Simulation summary

- iridium (Ir) in Fm3̄m, Re solute substituting for Ir at the 60° dislocation with Burgers vector 1/2⟨110⟩, slip vector 1/2⟨110⟩ on (111), line sense along ⟨110⟩, one defect per 8.1 Å of dislocation length: r2SCAN on PBEsol geometries (remark: this method missed its lab check in other metals) defect–dislocation interaction energy, with attraction counted as positive 0.16 eV
- beta-trisilicon tetranitride, beryllium-on-silicon substitution, q = -2: HSE06 smallest eigenvalue of the on-site force-constant matrix of Be 12.2 eV/Å², intermediate principal on-site spring constant k_mid of beryllium 13.3 eV/Å², on-site spring constant k_max of beryllium in the direction of greatest stiffness 14.1 eV/Å²